DFT results

Q: What does PBE0 give for Ga5AlAs6 [P3m1]?
A: The calculated widest gap near the Fermi level is 2.080 eV and the calculated gap between filled and empty levels is 2.080 eV.